First-principles data

When an O atom (bonded to 3 Ga; 3.01 Å from the defect) at an O vacancy holding one H (charge -1; as H on metal; the missing O was bonded to 3 Ga; nearest metals Ga at 1.4 Å, Ga at 1.7 Å, Ga at 2.1 Å, Ga at 3.1 Å and Ga at 3.5 Å) in Ga2O3 in the amorphous state is calculated with LAK on r2SCAN geometries (remark: such values missed their lab check; a learned potential made the glass; metals trap two of the electrons), the ¹⁷O C_Q is 3.89 MHz.
We ran r2SCAN meta-GGA on an O atom (bonded to 3 In and 1 Zn; 3.16 Å from the defect) at interstitial H (charge -1; as H on metal; nearest metals In at 1.8 Å, In at 2.0 Å, Zn at 2.4 Å, Zn at 2.7 Å and In at 3.2 Å) in amorphous 2:1:2 indium-gallium-zinc oxide (remark: such values missed their lab check; a learned potential made the glass; usually not the lowest form at this charge) and found that its ¹⁷O C_Q is 1.59 MHz and its electric field gradient asymmetry parameter is 0.73.
We ran r2SCAN meta-GGA on an unsupported Ø 1.66 nm nanowire with [10-10] axial orientation, made of hexagonal molybdenum monophosphide (P-6m2) (longitudinal transport at 300 K, one 84-atom Mo42P42 unit per period) (remark: not checked against measurements; magnetic here, unlike the bulk, perhaps spuriously; functionals differ widely on its moments) and found that its G_ball is 4.03 G₀, its ballistic conductance per unit cross-sectional area is 0.145 ×10¹⁵ S/m², its Sharvin conductance per unit area relative to the bulk value is 0.244, its relative conductivity σ/σ_bulk (constant-τ approximation, same τ for both) is 0.0357 and its percentage of ballistic conductance carried by majority-spin electrons is 52 %.
We ran r2SCAN meta-GGA on ZrO2, polar orthorhombic Pca21 structure, O sublattice 3.12% vacant with no charge compensation ((001) film, in-plane strain +2% (biaxial), Zr32O62 cell, uniform P → −P with polar and spacer layers swapped) (remark: not checked against measurements; an electronic state is unsure) and found that its energy difference between the reversed and initial states at fixed dopant positions is 17.5 meV per formula unit and its switched charge density along c divided by two (P_s) is 44.1 μC/cm2.
We ran HSE06 hybrid DFT on a Rh-for-Si substitution in zinc-blende carborundum (total magnetic moment 0 μB for q = +1 and 1 μB for q = 0) (remark: such values missed their lab check) and found that its free-to-bound emission linewidth at 0 K (hole capture in charge state 0) is 0.36 eV.
We ran PBEsol on HSE06 geometries on a Sr-for-Hf substitution paired with an Y-for-Hf substitution in o-hafnium(IV) oxide (Pca21) (charge 0, spin 1/2, about C1 symmetry, nucleus: O with 2 Hf at 2.10 to 2.12 Å, 1 O at 2.33 Å and 1 Sr at 2.47 Å, with the most spin) (remark: a lower, rearranged state exists; the electron may be partly the host's own) and found that its a_iso(¹⁷O) is -27.6 MHz, its anisotropic part b of the ¹⁷O hyperfine interaction (A∥ = a_iso + 2b) is -80.5 MHz, its e²qQ/h for ¹⁷O is -8.28 MHz and its Voronoi spin population of the atom is 0.528 electrons.
We ran HSE06 hybrid DFT on carbon substituting for oxygen together with added hydrogen near the amorphous HfO2/amorphous In2O3 interface (a-In2O3 side of interface 1, d = 6.4 Å) (remark: one site in one model; includes a wider rearrangement of the stack; an unsure charge correction; its depth differs with its charge; not checked against measurements) and found that its E_b (positive if bound) vs. interstitial H 4.9 Å into amorphous In2O3, E_F at the valence band maximum of amorphous In2O3 is -0.28 eV, its binding energy of H relative to interstitial H at 4.9 Å into the amorphous In2O3, positive for bound, E_F at the a-In2O3 midgap is -0.28 eV and its binding energy relative to interstitial H 4.9 Å into amorphous In2O3, bound positive, Fermi level at the amorphous In2O3 conduction band edge is -0.28 eV.
We ran PBE0-D3(BJ)/SMD//B3LYP-D4 on the reaction NH2OH + SiH2(OH)(SiH3) → SiH2(OH)(ONH2) + SiH4 in aqueous solution (undissociated solutes at 1 mol L⁻¹ in pure water, no explicit solvent molecules) (remark: checked against only a few measurements) and found that its reaction Gibbs energy Δ_rG at 25 °C is -86.2 kJ/mol.
When randomly placed Ga atoms on Al sites in RuAl (Pm-3m) (6.1 per 100 lattice sites, or 12% of the Al sites) is calculated with LDA on PBEsol geometries, the Fermi-level DOS per atom is 0.77 states/(eV atom).
When a regular Si-O bond near the interface of SiO2 on the polar faces of GaN (1.3 Å into the amorphous SiO2 from interface 1, the Ga face, (0001), of GaN against SiO2, total charge 0, reaction: Si-O + NH3 → Si-NH2 + H-O) is calculated with r2SCAN meta-GGA (remark: one path at one site in one model; only H's modes are counted, with one too many at the saddle; not checked against measurements), the ZPE(TS) − ZPE(initial state), H isotope is -0.048 eV, the zero-point energy contribution to the forward reaction barrier for deuterium is -0.034 eV, the ZPE correction to the reverse activation energy (H) is 0.002 eV, the ZPE correction to the reverse activation energy (D) is 0.001 eV, the zero-point energy contribution to ΔE of reaction, with hydrogen is -0.050 eV and the zero-point vibrational energy (ZPVE) correction to the energy of reaction, deuterium case is -0.035 eV.
We ran r2SCAN meta-GGA on an O atom (bonded to 3 In and 1 Ga; 2.49 Å from the defect) at an O vacancy holding one H (charge -1; as H on metal; the missing O was bonded to 2 In, 1 Ga and 1 Zn; nearest metals Ga at 1.6 Å, In at 2.1 Å, In at 2.2 Å, Zn at 2.9 Å and Zn at 3.0 Å) in amorphous 3:2:1 indium-gallium-zinc oxide (remark: not checked against measurements; a learned potential made the glass; it may ionize in a larger cell; metals trap two of the electrons, and in HSE06 such forms are almost never as stable as charge +1; without the cell's charged background, about 0.2 eV higher per unit of positive charge; with the core hole its sign may differ) and found that its initial-state oxygen 1s core-electron binding energy minus its mean value in the film without defects is 0.28 eV and its initial-state oxygen 1s core-electron binding energy minus that of the same atom without the defect is -0.03 eV.
We ran ωB97M-V//ωB97X-D3(BJ) on the gas-phase protolysis BBr3 + HN(CH3)2 → BBr2N(CH3)2 + HBr and found that its Eckart κ(T) for the highest transition state at T = 100 °C is 1, its Eckart κ(T) for the highest transition state at T = 200 °C is 1, its Eckart κ(T) for the highest transition state at T = 300 °C is 1 and its Eckart κ(T) for the highest transition state at T = 400 °C is 1.